Simulation summary

DFT-r2SCAN run on amorphous Ga-Zn oxide (Ga:Zn = 1:5), Zn atom (bonded to 3 O and 1 H; to 4 O without the defect; 1.70 Å from the defect) at an O vacancy holding one H (charge -1; as H on metal; the missing O was bonded to 4 Zn; nearest metals Zn at 1.6 Å, Zn at 1.8 Å, Zn at 2.1 Å, Zn at 2.3 Å and Zn at 3.1 Å) (remark: such values missed their lab check; a learned potential made the glass; it may ionize in a larger cell; metals trap two of the electrons, and in HSE06 such forms are almost never as stable as charge +1) finished: ⁶⁷Zn NQCC (C_Q) = 22.6 MHz, EFG asymmetry parameter η = 0.50
r2SCAN with semicore states run on amorphous oxide of Ga and Zn in the atomic ratio 2:1, Zn atom (bonded to 4 O at 1.92 to 2.09 Å), no defects, quench #8 (remark: such values missed their lab check; a learned potential made the glass) finished: ⁶⁷Zn NQCC (C_Q) = 23.2 MHz
r2SCAN with semicore states run on amorphous InGaZnO_x (In/Ga/Zn molar ratio 3/1/1), Zn atom (bonded to 4 O at 1.91 to 2.09 Å), no defects, quench #8 (remark: such values missed their lab check; a learned potential made the glass) finished: ⁶⁷Zn NQCC (C_Q) = 30.8 MHz
LAK on r2SCAN geometries run on amorphous oxide of Ga and Zn in the atomic ratio 1:2, Zn atom (bonded to 5 O; 3.64 Å from the defect) at an O vacancy holding one H (charge -1; as H on metal; the missing O was bonded to 1 Ga and 3 Zn; nearest metals Zn at 1.7 Å, Ga at 1.9 Å, Zn at 1.9 Å, Zn at 2.0 Å and Zn at 3.5 Å) (remark: such values missed their lab check; a learned potential made the glass; it may ionize in a larger cell; metals trap two of the electrons, and in HSE06 such forms are almost never as stable as charge +1) finished: ⁶⁷Zn NQCC (C_Q) = 16.7 MHz
DFT-r2SCAN run on amorphous InGaZnO_x (In/Ga/Zn molar ratio 2/1/3), Zn atom (bonded to 4 O; 3.24 Å from the defect) at interstitial H (charge -1; as a hydroxyl; nearest metals Ga at 2.3 Å, Zn at 2.6 Å, Ga at 2.6 Å, In at 2.8 Å and In at 2.8 Å) (remark: such values missed their lab check; a learned potential made the glass; metals trap two of the electrons, and in HSE06 such forms are almost never as stable as charge +1; includes a lasting rearrangement of the glass; the sign means little, as η is near 1) finished: ⁶⁷Zn NQCC (C_Q) = 18.7 MHz, EFG asymmetry parameter η = 0.92
LAK on r2SCAN geometries run on amorphous InGaZnO_x (In/Ga/Zn molar ratio 3/2/1), Zn atom (bonded to 4 O; to 5 O without the defect; 2.50 Å from the defect) at an O vacancy with one H 2.3 Å away (charge -1; as H on metal; the missing O was bonded to 2 In and 2 Ga; the metals nearest to the vacant site are In at 1.8 Å, Ga at 2.2 Å, In at 2.4 Å, Ga at 2.4 Å and In at 2.8 Å) (remark: such values missed their lab check; a learned potential made the glass; metals trap two of the electrons, and in HSE06 such forms are almost never as stable as charge +1) finished: ⁶⁷Zn NQCC (C_Q) = 19.4 MHz
DFT-r2SCAN run on amorphous In-Zn oxide (In:Zn = 1:2), Zn atom (bonded to 4 O; to 5 O without the defect; 2.43 Å from the defect) at an O vacancy holding two H (charge 0; as two H on metals; the missing O was bonded to 2 In and 2 Zn; nearest metals In at 2.1 Å, Zn at 2.2 Å, Zn at 2.4 Å, In at 2.8 Å and Zn at 3.0 Å) (remark: such values missed their lab check; a learned potential made the glass; includes a lasting rearrangement of the glass) finished: ⁶⁷Zn NQCC (C_Q) = 32.9 MHz, EFG asymmetry parameter η = 0.38
LAK on r2SCAN geometries run on amorphous InGaZnO_x (In/Ga/Zn molar ratio 1/1/2), Zn atom (bonded to 4 O; 3.94 Å from the defect) at interstitial H (charge -1; as a hydroxyl; nearest metals Zn at 2.5 Å, Zn at 2.5 Å, Zn at 2.7 Å, Ga at 2.8 Å and In at 3.1 Å) (remark: such values missed their lab check; a learned potential made the glass; it may ionize in a larger cell; metals trap two of the electrons, and in HSE06 such forms are almost never as stable as charge +1; includes a lasting rearrangement of the glass) finished: ⁶⁷Zn NQCC (C_Q) = -19.9 MHz
HSE06 on r2SCAN geometries run on amorphous InGaZnO_x (In/Ga/Zn molar ratio 5/1/6), Zn atom (bonded to 5 O; 2.75 Å from the defect) at an O vacancy with one H 2.4 Å away (charge -1; as H on metal; the missing O was bonded to 1 In and 2 Zn; the metals nearest to the vacant site are Zn at 1.5 Å, Zn at 1.6 Å, In at 2.4 Å, Zn at 2.8 Å and Zn at 2.9 Å) (remark: such values missed their lab check; a learned potential made the glass; it may ionize in a larger cell; metals trap two of the electrons, and in HSE06 such forms are almost never as stable as charge +1) finished: ⁶⁷Zn NQCC (C_Q) = 21.3 MHz
LAK on r2SCAN geometries run on amorphous oxide of In and Zn in the atomic ratio 1:5, Zn atom (bonded to 4 O; 3.25 Å from the defect) at interstitial H (charge -1; as H on metal; nearest metals Zn at 1.6 Å, Zn at 1.8 Å, Zn at 2.2 Å, Zn at 3.3 Å and Zn at 3.3 Å) (remark: such values missed their lab check; a learned potential made the glass; usually not the lowest form at this charge; includes a lasting rearrangement of the glass) finished: ⁶⁷Zn NQCC (C_Q) = -15.5 MHz
r2SCAN with semicore states run on amorphous oxide of In and Zn in the atomic ratio 2:1, Zn atom (bonded to 4 O at 1.98 to 2.14 Å), no defects, quench #4 (remark: such values missed their lab check; a learned potential made the glass; the sign means little, as η is near 1) finished: ⁶⁷Zn NQCC (C_Q) = -19.1 MHz
LAK on r2SCAN geometries run on amorphous InGaZnO_x (In/Ga/Zn molar ratio 1/3/2), Zn atom (neighbours O at 1.93, 1.94 and 2.13 Å; H at 1.68 Å; nearest metal Ga at 2.98 Å; 1.68 Å from the defect) at an O vacancy holding one H (charge +1; as H on metal; the missing O was bonded to 2 In, 1 Ga and 1 Zn; nearest metals In at 2.0 Å, Zn at 2.1 Å, In at 2.4 Å, Ga at 3.0 Å and Ga at 3.3 Å) (remark: such values missed their lab check; a learned potential made the glass) finished: ⁶⁷Zn NQCC (C_Q) = 23.5 MHz, EFG asymmetry parameter η = 0.45